DFT results

With r2SCAN+SOC, we obtain for substitutional Pb on the Sb site (Pb_Sb) (4-fold site) in Ca₂Rh₄InSb₃ (space group C222) (on 1 of 9 sublattice sites) a density of states N(E) averaged over approximately E_F ± 0.4 eV of 0.573 states/eV per atom.

Calculations on a neutral Hf-site vacancy (v_Hf) in HfNb₂VC₄ (space group I4/mmm) (calculated in a cell of 32 atoms) with HSE06 yield a density of states N(E) averaged over approximately E_F ± 0.4 eV of 0.267 states/eV per atom.

Calculations on a neutral Ta-site vacancy (v_Ta) (site 1 of 2) in HfTa₄VC₄ (space group P2/m) (calculated in a cell of 30 atoms) with r2SCAN+SOC yield a density of states N(E) averaged over approximately E_F ± 0.4 eV of 0.347 states/eV per atom.

With r2SCAN, we obtain for Sn substituting for In in LaZnIn (space group P63mc) (1 in 8) a density of states N(E) averaged over approximately E_F ± 0.4 eV of 0.389 states/eV per atom.